Simulation summary

compound; system; functional; remark; result
Mo(CO)(NO)* dissociation into Mo(CO)* and NO* on Mo(110); -; harmonic transition-state theory on r2SCAN+rVV10//rev-vdW-DF2; "the same calculation in rev-vdW-DF2 missed its lab check on barriers; the saddle has no imaginary mode on a rigid slab; an earlier saddle may be higher"; "log10(k_f/s⁻¹) at 200 °C 4.0; log10(k_f/s⁻¹) at 300 °C 5.5; log10(k_f/s⁻¹) at 400 °C 6.6; log10 of the reverse rate coefficient in s⁻¹ per surface site at 300 °C, for unit coverages of the reacting species 10.0"
elementary step cyclo[C(CH3)(NCH3)N(CH3)SiH]* → cyclo[C(CH3)(NCH3)N(CH3)Si]* + H* on the Ir(111) surface; -; harmonic transition-state theory on RPBE//rev-vdW-DF2; a bond is so stretched that an adsorbate may be little more than its pieces; "log10(k_f/s⁻¹) at 200 °C 9.1; log10(k_f/s⁻¹) at 300 °C 9.9; log10(k_f/s⁻¹) at 400 °C 10.4"
reaction Ru(Me-amd)2(CO)* → Ru(Me-amd)(CO)* + Me-amd* on Ru(10-15); Me-amd: N,N'-dimethylacetamidinate; harmonic transition-state theory on RPBE//rev-vdW-DF2; the barrier may be too low, as DFT didn't follow the whole path; "log10(k_f/s⁻¹) at 200 °C 13.0; log10(k_f/s⁻¹) at 300 °C 13.1; log10(k_f/s⁻¹) at 400 °C 13.1; log10 of the reverse rate coefficient in s⁻¹ per surface site at 300 °C, for unit coverages of the reacting species 2.3"
the reaction CCHCCHCHCHCO* → CHCHCHCCHC* + CO* on Rh(111); -; harmonic transition-state theory on optB88-vdW//rev-vdW-DF2; the same calculation in rev-vdW-DF2 missed its lab check on barriers; "log10(k_f/s⁻¹) at 200 °C 6.6; log10(k_f/s⁻¹) at 300 °C 7.8; log10(k_f/s⁻¹) at 400 °C 8.8; log10 of the reverse rate coefficient in s⁻¹ per surface site at 300 °C, for unit coverages of the reacting species 2.4"